DFT results

[r2SCAN meta-GGA] Cs₂NdP₅O₁₅ (Cc): shear modulus = 27 GPa, Young's modulus = 72 GPa
[r2SCAN meta-GGA] Ba₃RhZn₂ (Cmcm): shear modulus = 10 GPa, Young's modulus = 25 GPa
[r2SCAN meta-GGA] ordered HgSn₀.₅Ge₀.₅P₂ (I4̄): shear modulus = 36 GPa, Young's modulus = 92 GPa
[r2SCAN meta-GGA] Fe₂Co₃Ga (P3̄m1): shear modulus = 112 GPa, Young's modulus = 284 GPa
[r2SCAN meta-GGA] Fe₁₁Si₅ (Pm3̄m): shear modulus = 106 GPa, Young's modulus = 276 GPa
[r2SCAN meta-GGA] BaZn₃Al₂ (Cmcm): shear modulus = 28 GPa, Young's modulus = 71 GPa
[r2SCAN+rVV10] Hg4Se3S (P3221): shear modulus = 14 GPa, Young's modulus = 35 GPa
[r2SCAN meta-GGA] Ta₂V₃Si (P6₃/mmc): shear modulus = 77 GPa, Young's modulus = 205 GPa
[r2SCAN meta-GGA] In₂Te₂Se (Cc): shear modulus = 12 GPa, Young's modulus = 29 GPa
[r2SCAN meta-GGA] GaAl₂P₃ (Cc): shear modulus = 53 GPa, Young's modulus = 134 GPa
[r2SCAN meta-GGA] LiAlSe₂ (lithium aluminum diselenide) (I4̄2d): shear modulus = 20 GPa, Young's modulus = 51 GPa
[r2SCAN+U] KBaGdMo₃O₁₂ (Cc): shear modulus = 28 GPa, Young's modulus = 73 GPa
[DFT (PBEsol)] Cu6Zn2Ge (P-1): shear modulus = 37 GPa, Young's modulus = 103 GPa
[r2SCAN meta-GGA] AgCuZnSnTe₄ (I4̄): shear modulus = 19 GPa, Young's modulus = 51 GPa
[r2SCAN+rVV10] CsSbAsS₄ (P1̄): shear modulus = 12 GPa, Young's modulus = 30 GPa
[r2SCAN meta-GGA] HoMgIn (P6̄2m): shear modulus = 46 GPa, Young's modulus = 110 GPa
[r2SCAN meta-GGA] zinc-blende cobalt monoxide: shear modulus = 37 GPa, Young's modulus = 103 GPa; vs experimental value: CoO (Fm-3m): shear modulus = 72 GPa (polycrystal, 298 K), Young's modulus = 170 GPa (before the drop near the Néel temperature)
[r2SCAN meta-GGA] Hf₂FeSi₂ (C2/m): shear modulus = 105 GPa, Young's modulus = 256 GPa
[r2SCAN meta-GGA] TcFe5 (P4/mmm): shear modulus = 80 GPa, Young's modulus = 209 GPa
[r2SCAN meta-GGA] ZrAl3-type MgPd₃: shear modulus = 43 GPa, Young's modulus = 116 GPa
[r2SCAN+rVV10] zinc-blende magnesium telluride: shear modulus = 13 GPa, Young's modulus = 35 GPa
[r2SCAN meta-GGA] SmMn₄Al₈ (I4/mmm): shear modulus = 80 GPa, Young's modulus = 187 GPa
[r2SCAN meta-GGA] Pd₆Ag₃Te (P2/m): shear modulus = 34 GPa, Young's modulus = 95 GPa
[r2SCAN meta-GGA] BaMnAsF (P4/nmm): shear modulus = 32 GPa, Young's modulus = 80 GPa
[r2SCAN meta-GGA] Sc8HfN6 (R-3): shear modulus = 78 GPa, Young's modulus = 197 GPa
[r2SCAN meta-GGA] Mn₂Pd₅Cu (I4/mmm): shear modulus = 61 GPa, Young's modulus = 163 GPa
[r2SCAN meta-GGA] BaPd3As (Imma): shear modulus = 27 GPa, Young's modulus = 74 GPa
[r2SCAN+rVV10] K₃SiTe₃ (C2/m): shear modulus = 11 GPa, Young's modulus = 26 GPa
[r2SCAN+rVV10] ZrSiTe (zirconium silicon telluride) (P4/nmm): shear modulus = 44 GPa, Young's modulus = 103 GPa
[r2SCAN meta-GGA] hexagonal Laves phase HfFe₂: shear modulus = 92 GPa, Young's modulus = 229 GPa
[r2SCAN meta-GGA] Zr₂Co₆B (Fm3̄m): shear modulus = 91 GPa, Young's modulus = 238 GPa
[r2SCAN meta-GGA] MoZn₇ (Fm3̄m): shear modulus = 51 GPa, Young's modulus = 135 GPa